Calculated properties

The (100) facet of sodium silver fluoride NaAgF₂ (space group C2/m, no. 12) (slab thickness = 8.2 Å) was studied in HSEsol, where its calculated band gap E_g equals 3.63 eV.

Within r2SCAN meta-GGA, the (101̄1) facet of Y₄SeS₂ (space group R3̄m, no. 166) (slab thickness = 6.6 Å) is found to have a density of states N(E) averaged over approximately E_F ± 0.2 eV of 0.855 states/eV per atom.

Within r2SCAN+D3(BJ)+SOC, the (112̄0) facet of LiLuSTe (space group P3m1, no. 156) (slab thickness = 10.2 Å) is found to have a surface energy of 0.76 J m-2.

Substitutional S on the N site (S_N) in Hf₆NO (space group P3̄1c, no. 163) (sublattice concentration 1/4) was studied in r2SCAN meta-GGA (remark: doubtful), where its substitution energy equals 1.65 eV.

Within HSE06 hybrid DFT, Pt substituting for Ir in CaZrIr4Si4 (space group P4/mmm) (1 in 12) (remark: doubtful: it includes the strain energy of another functional's geometry) is found to have a substitution energy of 0.18 eV.

Ta5Mo4 (space group I4/mmm) was studied in GGA-PBEsol, where its heat of formation equals -0.16 eV atom⁻¹.

Within DFT-LDA, Sc10TaGe5 (space group C2/m) (close pair) is found to have a density of states N(E) averaged over approximately E_F ± 0.4 eV of 0.878 states/eV per atom.

Within HISS, the (010) surface of MnFe2Ga (space group Immm) (8.0 Å film) is found to have a total magnetic moment per atom of 2.39 μB per atom.

VCuGa₂ intermetallic (space group P4/mmm, no. 123) was studied in r2SCAN meta-GGA, where its density of states N(E) averaged over approximately E_F ± 0.4 eV equals 0.332 states/eV per atom.

Neutral antisite B on the Se sublattice (B_Se) (5-fold site) in Hf₃BSe₃ (space group P2₁/m, no. 11) (28-atom supercell, elemental reference states) was studied in MACE-MPA-0 (machine-learned potential), where its formation energy E_f equals 3.79 eV.

Within r2SCAN meta-GGA, N substituting for O in CaOF (space group C2/m) (12.5% N) is found to have a cell spin magnetic moment of 1 μ_B and a largest on-site spin moment of 0.393 μ_B.

The (100) facet of YRhPO (space group P4/nmm, no. 129) (slab thickness = 7.8 Å) was studied in HSE06 hybrid DFT (remark: doubtful), where its E_vac − E_CBM equals 3.93 eV.

Within GGA-PBEsol, the (100) surface of In2GaTe2Se (space group Imm2) (6.3 Å film) is found to have a vacuum work function of 4.56 eV.

Substitutional Ge on the C site (Ge_C) (next to 2 Hf and 4 Ti) in Ti₃Hf₂C₂N₃ (space group C2, no. 5) (sublattice concentration 1/10) was studied in r2SCAN meta-GGA, where its lattice constant a equals 5.429 Å, its b equals 15.74 Å, its c equals 3.167 Å, its mean dopant-site bond length (CN = 6) equals 2.405 Å and its change in cell volume per atom equals 2.500 %.

Within SevenNet-l3i5 (machine-learned potential), the (101̄0) facet of hafnium vanadium nitride Hf₂VN₃ (space group P3̄m1, no. 164) (slab thickness = 5.4 Å) is found to have a surface energy of 2.10 J m-2.

Within r2SCAN meta-GGA, a neutral Ag-on-Al antisite (12-fold site) in YAg4Al8 (space group C2/m) (26-atom cell) is found to have a density of states N(E) averaged over approximately E_F ± 0.4 eV of 0.255 states/eV per atom.